Simulation summary

## CaCu4Rh (space group #216), with the lattice vectors of CaAgCu4
PBEsol results
resistivity ρ at 300 K: 31 uOhm cm

## Rh3Zn (space group #139)
PBEsol results
resistivity ρ at 300 K: 11 uOhm cm

## ordered VGe0.5Si1.5 (space group #38), with the lattice vectors of W2GeSi3
PBEsol results
resistivity ρ at 300 K: 14 uOhm cm

## ordered In0.5Al0.5Ag3 (space group #187)
PBEsol results
resistivity ρ at 300 K: 6 uOhm cm